Calculated properties

Within rev-vdW-DF2//r2SCAN+rVV10, the reaction Ru(acac)3 → C15H20O6Ru* + H* (by C-H scission; Ru(acac)3 = tris(acetylacetonato)ruthenium) on clean (0001) surface of ruthenium (lateral cell area: 1.57 nm²) (remark: r2SCAN+rVV10 missed its lab check on barriers) is found to have an energy of the transition state with respect to the separated reactants of -2.89 eV.
Within optB88-vdW//r2SCAN+rVV10, the reaction Mo(NMe2)4 → C8H23MoN4* + H* (by C-H scission; Mo(NMe2)4 = tetrakis(dimethylamido)molybdenum) at a full inhibitor layer of butanethiol (bound by BuSH → C4H9S* + ½ H2; 6.1 per nm²) on bare W(110) (1.48 nm² cell) (remark: not checked against measurements; from a constrained structure, not a true saddle) is found to have an energy of the transition state with respect to the separated reactants of 6.98 eV, an activation barrier from the adsorbed state of 7.60 eV and an E_TS(inhibited) − E_TS(uninhibited), each at its best site of 10.62 eV.
Within rev-vdW-DF2//r2SCAN+rVV10, the reaction [C6H6N]* + WCl5 → Cl* + [C6H6N]WCl4 at a full inhibitor layer of aniline (bound by aniline → C6H6N* + ½ H2; 4.5 per nm²) on TiN(100) (clean surface) (lateral cell area: 1.78 nm²) (remark: not checked against measurements; from a constrained structure, not a true saddle; the top may be a constrained point on the way into the layer) is found to have an energy of the transition state with respect to the separated reactants of 1.33 eV.
Within r2SCAN+rVV10, the reaction TiI4 → TiI3* + I* at a full inhibitor layer of butanethiol (bound by BuSH → C4H9S* + ½ H2; 6.1 per nm²) on clean (111) surface of copper (lateral cell area: 1.48 nm²) (remark: not checked against measurements; a surface atom is drawn up, over an unknown barrier; from a constrained structure, not a true saddle; its electronic state is in doubt) is found to have an energy of the transition state with respect to the separated reactants of 2.10 eV, an activation barrier from the adsorbed state of 2.72 eV and an E_TS(inhibited) − E_TS(uninhibited), each at its best site of 5.14 eV.